Computed values

Crystal & Space group & System & Theory & Remark & Result \\
\hline
HfSi2Zr (010) surface & Pmc2_1 & 15.9 Å thick & DFT (PBE) & - & density of electronic states g(E) within roughly 0.2 eV on either side of the Fermi level 0.586 states/eV per atom \\
Zr2TiNiSi4 & Pm & - & DFT (PBEsol) & - & E_f -0.71 eV atom⁻¹ \\
ZrP2 & Pnma & (010) surface, 5.2 Å film & RPBE & - & ionization potential 3.88 eV \\
chalcopyrite CuInSe2 (110) surface & - & 8.3 Å thick & SevenNet-l3i5+D3(BJ) (machine-learned potential) & - & surface energy per unit area 0.55 J/m2 \\
Ga2SSe & P-3m1 & neutral gallium-on-selenium antisite, vs. pure elements, 32 atoms/cell & SevenNet-l3i5 (machine-learned potential) & doubtful: it includes the strain energy of another functional's geometry & formation enthalpy 2.20 eV \\
β-Ga2O3 & C2/m & (100) surface, 18.2 Å film & DFT (PBE) & - & ionization potential 7.03 eV \\
C4GeSi4Sn & R3m & boron on the carbon site (site 3 of 4), doped with 8.33% boron & MS2 & - & density of electronic states g(E) within roughly 0.4 eV on either side of the Fermi level 0.069 states/eV per atom \\
AlGa4P5 & Imm2 & - & DFT (PBEsol) & doubtful: it includes the strain energy of another functional's geometry & E_f -0.42 eV atom⁻¹ \\
nitratine (NNaO3) & R-3c & fluorine on the oxygen site, doped with 8.33% fluorine & DFT (PBEsol) & - & net spin magnetisation per cell 1 μB; highest spin moment of any atom 0.192 μB \\
GeN4SiZn2 & Pc & - & PW91 & - & E_f -0.49 eV atom⁻¹ \\
BiO6SbSr & P312 & - & MACE-MPA-0 (machine-learned potential) & - & Hill shear modulus 38.52 GPa; VRH Young's modulus 99.12 GPa; maximum zone-centre phonon frequency ω_max of the modelled cell 600.9 1/cm; enthalpy of mixing ΔH_mix from the P-31m end members SrBi2O6 and SrSb2O6 7.603 meV per atom; Poisson's ratio (Hill) 0.286; polycrystalline longitudinal elastic wave velocity vl 4.645 km/s \\
Li2Mg (100) surface & Cmcm & 4.9 Å thick & DFT (PBE) & - & electron work function 2.76 eV \\
hcp Ag & P63/mmc & (0001) surface, 9.6 Å film & DFT (PBE) & - & density of electronic states g(E) within roughly 0.2 eV on either side of the Fermi level 0.307 states/eV per atom \\
Bi2Sb2S3Te3 & Cm & - & PBE+D3(BJ) & - & atomic volume 28.6 A^3/atom \\
BCZr2 & R-3m & - & PET-OMat-S (machine-learned potential) & - & atomic volume 13.8 A^3/atom \\
AuNaO2 (100) surface & C2/m & 8.9 Å thick & DFT-LDA & - & CBM depth below vacuum 5.07 eV \\